Computed values

When C_N^{×} in a sheet of NiCuC4N4 (supercell size: 20 atoms) is calculated with HSE06, the calculated ε(lowest unoccupied) − ε(highest occupied) is 1.325 eV, the net spin magnetization integrated over the cell is 1 μ_B and the max. atomic spin moment ms is 0.724 μ_B. We ran HSE06 on monoclinic K2RuF2Cl4 [C2/m] and found that its calculated ε(lowest unoccupied) − ε(highest occupied) is 2.225 eV and its max. atomic spin moment ms is 1.344 μ_B. When I_Te in NaCl-type SnTe (1 of 16 replaced) is calculated with MVS, the calculated ε(lowest unoccupied) − ε(highest occupied) is 0.000 eV. When Zr_Ba in cubic barium silicide (BaSi2) [P4_332] (1 of 8 replaced) is calculated with LDA, the calculated ε(lowest unoccupied) − ε(highest occupied) is 0.000 eV. We ran PBEsol on Ga_Si in orthorhombic Sn2Ge5Si [Pmm2] (1 of 4 replaced) and found that its calculated ε(lowest unoccupied) − ε(highest occupied) is 0.000 eV. We ran LDA on V_Te^{×} (site 2 of 2) in orthorhombic Tl2Cu2GeTe4 [Fmm2] (supercell size: 36 atoms) and found that its calculated ε(lowest unoccupied) − ε(highest occupied) is 0.032 eV. We ran rVV10 on Zn_Cu in orthorhombic CuSiO3 [Pmma] (1 of 8 replaced) (remark: not the ground state) and found that its calculated ε(lowest unoccupied) − ε(highest occupied) is 0.514 eV. When Li_i^{×} in trigonal HfPt4S2Se8 [P-3m1] (supercell size: 45 atoms) is calculated with r²SCAN+rVV10, the calculated ε(lowest unoccupied) − ε(highest occupied) is 0.000 eV. We ran PBEsol on Bi_i^{×} in monoclinic strontium bismuth oxide (Sr4Bi2O) [P2_1/m] (supercell size: 28 atoms) and found that its calculated ε(lowest unoccupied) − ε(highest occupied) is 0.000 eV. When V_Te^{×} in tetragonal copper mercury gallium telluride (CuHg2GaTe4) [I-4] (supercell size: 32 atoms) is calculated with AM05, the calculated ε(lowest unoccupied) − ε(highest occupied) is 0.145 eV. We ran PBEsol on V_Ge^{×} (site 3 of 9) in monoclinic Ge9Si7 [Cm] (supercell size: 48 atoms) and found that its calculated ε(lowest unoccupied) − ε(highest occupied) is 0.000 eV. When Cd_In (6-fold site) in orthorhombic barium indium oxide (Ba2In2O5) [Pmm2] (doped with 25% cadmium) is calculated with HSE06, the calculated ε(lowest unoccupied) − ε(highest occupied) is 0.000 eV.